Computed values

crystal	case	functional	remark	result
the aqueous cleavage of the Si-Si bond of SiH3-SiH3 (a cluster model of silicon) by HF	3 further explicit waters, etchant at 1 mol/L, associative path	r2SCAN-D4/SMD//B3LYP-D4	this method missed its lab check	relative Gibbs energy of the pre-reactive complex (25 °C, separated reactants as zero) 28.3 kJ/mol; ΔG_IM relative to the sum of the isolated reactants (adduct intermediate, T = 25 °C) 79.6 kJ/mol; ΔG(25 °C) for separated reactants → TS2 (2 H transfers accompanying Si–Si cleavage) 104.2 kJ/mol; free energy of the product complex with respect to the isolated reactants at 25 °C -47.8 kJ/mol
the aqueous cleavage of the Si-H bond of SiH(SiH3)2-H (a cluster model of silicon) by OH⁻	4 further explicit waters, etchant at 1 mol/L, associative path	LC-ωPBE-D3(BJ)/SMD//B3LYP-D4	this method missed its lab check	relative Gibbs energy of the pre-reactive complex (25 °C, separated reactants as zero) 29.6 kJ/mol; ΔG of TS1 for Si-O bond formation at 25 °C with respect to the separate reactants 51.3 kJ/mol; relative Gibbs energy of intermediate 1 (adduct, 25 °C, separated reactants = 0) 44.4 kJ/mol; Gibbs free energy of TS2 (Si–H bond cleavage) relative to the separated reactants at 25 °C 75.2 kJ/mol; Gibbs free energy of the second intermediate (bond cleaved, new group on the central atom) relative to the separated reactants at 25 °C 66.2 kJ/mol; free energy of the product complex with respect to the isolated reactants at 25 °C -50.9 kJ/mol
Si-Si scission by OH⁻(aq) (Si model cluster: Si(OH)3-SiH3)	4 further explicit waters, etchant at 1 mol/L, associative path	PBE0-D3(BJ)/SMD//B3LYP-D4	this method missed its lab check	relative Gibbs energy of the pre-reactive complex (25 °C, separated reactants as zero) -25.1 kJ/mol; ΔG of TS1 for Si-O bond formation at 25 °C with respect to the separate reactants 33.9 kJ/mol; ΔG_IM relative to the sum of the isolated reactants (adduct intermediate, T = 25 °C) 16.8 kJ/mol; Gibbs free energy of TS2 (Si–Si cleavage and H transfer) relative to the separated reactants at 25 °C 24.7 kJ/mol; free energy of the product complex with respect to the isolated reactants at 25 °C -104.9 kJ/mol
Si-N hydrolysis reaction, assisted by H2PO4⁻, in aqueous etching of silicon nitride (modeled as a Si(NHSiH3)2(NH2)-NH2 cluster)	3 further explicit waters, etchant at 1 mol/L, associative path	LC-ωPBE-D3(BJ)/SMD//B3LYP-D4	this method missed its lab check	relative Gibbs energy of the pre-reactive complex (25 °C, separated reactants as zero) 12.3 kJ/mol; ΔG of TS1 for Si-O bond formation at 25 °C with respect to the separate reactants 29.7 kJ/mol; relative Gibbs energy of intermediate 1 (adduct, 25 °C, separated reactants = 0) -21.5 kJ/mol; Gibbs free energy change from the isolated reactants to the second transition state (hydrogen transfer) at 25 °C 24.3 kJ/mol; Gibbs free energy of the second intermediate (adduct) relative to the separated reactants at 25 °C -35.1 kJ/mol; G(TS3, Si-O forming) − G(separated reactants) at 25 °C 10.7 kJ/mol
the aqueous cleavage of the Si-Si bond of Si(SiH3)(CH3)(OH)-SiH3 (a cluster model of silicon with carbon) by water	3 further explicit waters, in pure water, direct path with no adduct	ωB97M-V/C-PCM//B3LYP-D4	this method missed its lab check	relative Gibbs energy of the pre-reactive complex (25 °C, separated reactants as zero) 14.6 kJ/mol; ΔG(TS1) vs. separated reactants (Si-O forms, Si-Si breaks, H transfer, 25 °C) 115.8 kJ/mol; relative Gibbs energy ΔG of the intermediate (bond cleaved, incoming group bound to the central atom, 25 °C, separated reactants as zero) 88.7 kJ/mol; free energy of the product complex with respect to the isolated reactants at 25 °C -87.7 kJ/mol
wet-etch step in which HF in water breaks the Ge-Si bond of the SiGe cluster model GeH2(OH)-SiH3	3 further explicit waters, etchant at 1 mol/L, direct path with no adduct	LC-ωPBE-D3(BJ)/SMD//B3LYP-D4	this method missed its lab check	relative Gibbs energy of the pre-reactive complex (25 °C, separated reactants as zero) 15.9 kJ/mol; ΔG‡ relative to separated reactants (Ge–F forming, Ge–Si breaking, 4 H transfers, 25 °C) 158.4 kJ/mol; free energy of the product complex with respect to the isolated reactants at 25 °C -8.3 kJ/mol
Zr(OH)2F–OZr(OH)3 + H3O⁺(aq) (Zr–O acid hydrolysis, ZrO2 cluster model)	3 further explicit waters, etchant at 1 mol/L, hydrolysis	PBE0-D3(BJ)/SMD//B3LYP-D4	this method missed its lab check; includes the metal's uptake of water; the metal may hold too few waters; forms with a further bridge, which can be much lower, were left out	relative Gibbs energy of the pre-reactive complex (25 °C, separated reactants as zero) -85.3 kJ/mol; free energy barrier to Zr–O bond breaking measured from the isolated reactants at 25 °C -34.3 kJ/mol; free energy of the product complex with respect to the isolated reactants at 25 °C -60.0 kJ/mol
Si(GeH3)(OH)2–GeH3 + H2O (aqueous Si–Ge cleavage, SiGe cluster model)	3 further explicit waters, in pure water, associative path	ωB97M-V/C-PCM//B3LYP-D4	this method missed its lab check	relative Gibbs energy of the pre-reactive complex (25 °C, separated reactants as zero) 9.4 kJ/mol; relative Gibbs energy of intermediate 1 (adduct, 25 °C, separated reactants = 0) 77.0 kJ/mol; Gibbs free energy of TS2 (Si–Ge bond cleavage) relative to the separated reactants at 25 °C 81.4 kJ/mol; Gibbs free energy of the second intermediate (bond cleaved, new group on the central atom) relative to the separated reactants at 25 °C 60.1 kJ/mol; free energy of the product complex with respect to the isolated reactants at 25 °C -75.2 kJ/mol
aqueous cleavage of the B-O bond of B(OH)2-OPO(OH)2 (a cluster model of borophosphosilicate glass) by F⁻	3 further explicit waters, etchant at 1 mol/L, associative path	r2SCAN-D4/SMD//B3LYP-D4	this method missed its lab check	relative Gibbs energy of the pre-reactive complex (25 °C, separated reactants as zero) -41.2 kJ/mol; Gibbs free energy of the first transition state (B-F bond formation and H transfer) relative to the separated reactants at 25 °C -10.3 kJ/mol; ΔG_IM relative to the sum of the isolated reactants (adduct intermediate, T = 25 °C) -47.1 kJ/mol; Gibbs free energy of TS2 (B–O bond cleavage) relative to the separated reactants at 25 °C -13.4 kJ/mol; free energy of the product complex with respect to the isolated reactants at 25 °C -49.6 kJ/mol
Ge(OH)3–SiH3 + H2O (aqueous Ge–Si cleavage, SiGe cluster model)	3 further explicit waters, in pure water, associative path	ωB97M-V/C-PCM//B3LYP-D4	this method missed its lab check	relative Gibbs energy of the pre-reactive complex (25 °C, separated reactants as zero) 9.7 kJ/mol; relative Gibbs energy of intermediate 1 (adduct, 25 °C, separated reactants = 0) 85.7 kJ/mol; Gibbs free energy of TS2 (Ge–Si bond cleavage) relative to the separated reactants at 25 °C 181.2 kJ/mol; Gibbs free energy of the second intermediate (bond cleaved, new group on the central atom) relative to the separated reactants at 25 °C 182.3 kJ/mol; free energy of the product complex with respect to the isolated reactants at 25 °C -5.2 kJ/mol
the aqueous cleavage of the Si-H bond of SiH-H on an edge of a ten-atom cage cut from silicon and capped with H, as on a (100) face (a cluster model of silicon) by OH⁻	3 further explicit waters, etchant at 1 mol/L, associative path	r2SCAN-D4/SMD//B3LYP-D4	this method missed its lab check	relative Gibbs energy of the pre-reactive complex (25 °C, separated reactants as zero) 28.5 kJ/mol; ΔG of TS1 for Si-O bond formation at 25 °C with respect to the separate reactants 53.7 kJ/mol; relative Gibbs energy of intermediate 1 (adduct, 25 °C, separated reactants = 0) 26.8 kJ/mol; Gibbs free energy of TS2 (Si–H bond cleavage) relative to the separated reactants at 25 °C 63.5 kJ/mol; Gibbs free energy of the second intermediate (bond cleaved, new group on the central atom) relative to the separated reactants at 25 °C 40.1 kJ/mol; free energy of the product complex with respect to the isolated reactants at 25 °C -66.1 kJ/mol
Si-Ge bond oxidation in an aqueous medium with HO2⁻ as the oxidant (SiGe represented by a SiH2(OH)-GeH3 cluster)	3 further explicit waters, etchant at 1 mol/L, multistep oxidation	ωB97M-V/C-PCM//B3LYP-D4	this method missed its lab check	relative Gibbs energy of the pre-reactive complex (25 °C, separated reactants as zero) -16.8 kJ/mol; ΔG of TS1 for Si-O bond formation at 25 °C with respect to the separate reactants 14.3 kJ/mol; ΔG_IM relative to the sum of the isolated reactants (adduct intermediate, T = 25 °C) -11.4 kJ/mol; TS2 free energy at 25 °C referenced to infinitely separated reactants (Ge-O bond making, Si-Ge and O-O bond breaking, H transfer) 3.6 kJ/mol; free energy of the product complex with respect to the isolated reactants at 25 °C -459.6 kJ/mol